DFT results

Si0.5Ge0.5(100)-(2×1), with one Cl on each dimer atom, reaction SiH2Cl2 → SiH2Cl* + Cl* (opening one of the surface's Si-Ge bonds), 1.22 nm² cell
functional: r2SCAN+rVV10
remark: one random arrangement of the alloy
Si-Ge distance of the bond formed in the reaction, in the product geometry: 2.44 Å
Cl-Si distance of the bond formed in the reaction, in the product geometry: 2.06 Å